compound	symmetry	system	theory	remark	result
4H-carborundum	-	complex formed by Be incorporated on the Si sublattice and Mg incorporated on the Si sublattice, Si(k) and Si(k) sites, total magnetization 0 μ_B (q = -2) and 1 μ_B (q = -3), metastable structure at q = -3	HISS	the spin is unsure; a lower electronic state was found; the pair isn't bound at some charges; other motions may carry the capture; such barriers missed their lab check, and real ones can be far lower	Marcus capture barrier (hole capture at charge -3) 0.24 eV
beta-gallium sesquioxide	C2/m	complex formed by S incorporated on the O sublattice and a Ga vacancy, Ga site: 4-fold O coordination, mean distance 1.84 Å, O site: 3-fold Ga coordination, mean distance 1.91 Å, net moment 1 μB (q = -2) and 0 μB (q = -3)	DFT-r2SCAN	one charge is never the lowest (negative U); the host also self-traps holes; such barriers missed their lab check, and real ones can be far lower	Marcus capture barrier (hole capture at charge -3) 0.45 eV
elemental silicon	-	complex formed by a Sb substitutional and an interstitial C atom, total spin moment of 0 μB in the +1 charge state and 1 μB in the 0 charge state	DD-r²SCAN	other motions may carry the capture; such barriers missed their lab check, and real ones can be far lower	Marcus capture barrier (electron capture at charge +1) 0.30 eV